{"formula": "GaBiIn2S6", "sg": "Cm", "xc": "HSE06+D3(BJ)", "remark": "doubtful: the cell and its end members may not have kept one structure", "formation energy referenced to the Cmc21 phases of BiInS₃ and GaInS₃ [meV per atom]": 74.16}